Calculated properties

Task: estimate the optB86b-vdW on r2SCAN geometries result for migration of the Mg interstitial in molybdenum monophosphide (P-6m2) (remark: not checked against measurements).
Answer: E_m in the (001) plane 1.05 eV, migration barrier in all three dimensions 1.44 eV and highest saddle-point energy along the Mg diffusion path relative to bulk Mg 6.81 eV

Task: estimate the HSE06 on r2SCAN geometries result for a Zn atom (bonded to 3 O and 1 H; to 4 O without the defect; 1.74 Å from the defect) at an O vacancy holding two H (charge +2; as one H on metal and a hydroxyl; the missing O was bonded to 4 Zn; nearest metals Zn at 1.9 Å, Zn at 1.9 Å, Zn at 2.0 Å, Zn at 2.0 Å and Ga at 3.6 Å) in amorphous In-Ga-Zn oxide (In:Ga:Zn = 5:1:6) (remark: such values missed their lab check; a learned potential made the glass).
Answer: ⁶⁷Zn quadrupole coupling constant (C_Q) -21.7 MHz

Q: What does rev-vdW-DF2 give for substitutional Ru at the Ni site 1.4 Å below the Al-terminated NiAl(100) surface (remark: this method missed its lab check on pure metals)?
A: The E_seg (vs. equivalent site 4.3 Å deep, negative when this site is preferred) is -0.24 eV.

Q: What does r2SCAN ΔSCF on r2SCAN+rVV10 geometries give for an N atom (bonded to 2 C and Ta, and to Ir of the surface; one of 2 alike) of intact adsorbed Ta(NtBu)(NEt2)3 on bare Ir(111) slab (coverage 0.63 per nm²) (remark: its lab check passed, but had no case like this)?
A: The N 1s binding energy (referenced to the Fermi level, calibrated to one measured line) is 397.99 eV.

Task: estimate the HSE06-D3(BJ)//r2SCAN+rVV10 result for the reaction O-H* + SiH3(NsBu2) → O-SiH3* + HNsBu2 (first ligand exchange; NsBu2 = di-sec-butylamido) on a-SiO2 at a surface coverage of 4.1 OH/nm² (1.45 nm² cell) (remark: r2SCAN+rVV10 missed its lab check on barriers; one patch of a glass that a learned potential made).
Answer: forward barrier relative to an intermediate 0.12 eV, transition-state energy relative to the separated reactants -1.05 eV, backward activation energy from the adsorbed product complex 0.42 eV and maximum rise in energy from any state to a later one on the full reaction and desorption profile 0.77 eV

Q: What does r2SCAN+rVV10 on rescaled r2SCAN geometries give for the V_N–Ar complex in AlTiN2 (I4_1/amd) (Ar next to 3 Al and 3 Ti and 10 N) (remark: not checked against measurements; the small cell strains the interstitial, raising its energy)?
A: The interstitial Ar–vacancy binding energy without zero-point correction (positive = attractive) is 6.09 eV and the E_b(Ar–vacancy) for interstitial Ar (positive = bound, incl. r²SCAN ZPE) is 6.09 eV.

Q: What does HSE06-D3(BJ)//r2SCAN+rVV10 with a CCSD(T) cluster correction give for the etch step (*N)SiF3 + H(g) → *N• + SiHF3(g) (H• breaking the last Si-N back bond, from the Si side; once the site has reacted with 2 HF) on β-Si3N4(0001) at surface densities of 6.0 F nm⁻² and 6.0 NH nm⁻² (1.50 nm² cell) (remark: not checked against measurements)?
A: The pre-reaction adsorption energy (negative = favorable) is -0.02 eV, the energy of reaction for infinitely separated reactants and products is 0.96 eV, the relative energy of the adsorbed product state (separated reactants = 0) is 0.57 eV and the desorption energy of the gas-phase product is 0.38 eV.

Q: What does r²SCAN give for Ru on Zn's site in Zn4SeS3 (P-43m) (an ordered alloy)?
A: The d_NN(Ru–S) at q = +2 is 2.26 Å, the Ru displacement from the ideal lattice site, charge state +2 is 0.02 Å, the d_NN(Ru–S) at q = +1 is 2.30 Å, the Ru displacement from the ideal lattice site, charge state +1 is 0.14 Å, the d_NN(Ru–S) at q = -1 is 2.41 Å and the Ru displacement from the ideal lattice site, charge state -1 is 0.08 Å.